Computed values

* Ru(10-10) bearing 1.1 terrace F per nm², etch step *RuO + *F → RuOF(g) (the Ru is an adatom, and takes F from the terrace), lateral cell area of 0.92 nm²: r2SCAN+rVV10 (remark: r2SCAN+rVV10's magnetism here may be an artefact) Bader charge of the reacting F atom at the transition state -0.68 e
* fluorinated α-Al2O3(0001) with 15.3×10¹⁴ F/cm², ligand transfer F* + AlH(CH3)2 → H* + AlF(CH3)2, which hands H to a top Al atom (originally bonded to 3 O and 3 F), lateral cell area of 1.37 nm²: r2SCAN+rVV10 Bader charge of the reacting F atom at the transition state -0.91 e, Bader charge of the reacting H atom at the transition state -0.80 e
* amorphous-state ZrF4, ligand transfer F* + SiHCl(CH3)2 → Cl* + SiHF(CH3)2, which hands Cl to a top Zr atom (originally bonded to 6 F), lateral cell area of 1.39 nm²: r2SCAN+rVV10 (remark: one site of one small amorphous model) Bader charge of the reacting F atom at the transition state -0.81 e, Bader charge of the reacting Zr atom at the transition state 2.85 e, Bader charge of the reacting Si atom at the transition state 2.91 e, Bader charge of the reacting Cl atom at the transition state -0.64 e